Compound; System; Method; Remark; Result
amorphous InGaZnO4 of low density (4.75 g/cm³); "O atom (bonded to 2 In and 1 Zn; to 3 In and 1 Zn without the defect; 3.81 Å from the defect) at interstitial H (charge +1; as a hydroxyl; nearest metals In at 2.5 Å, In at 2.6 Å, In at 2.7 Å, Zn at 2.9 Å and Ga at 3.2 Å)"; LAK on r²SCAN geometries; "such values missed their lab check; a learned potential made the glass"; ¹⁷O quadrupole coupling constant (C_Q) 4.05 MHz
oxygen vacancy in amorphous In–Ga–Zn–O (In:Ga:Zn = 3:1:2); N = 168 atoms, sample 1; HISS; "a learned potential made the glass; not checked against measurements; corrected for the glass's own relaxation"; percolation threshold energy for long-range hopping above the most stable site, charge state +2 1.45 eV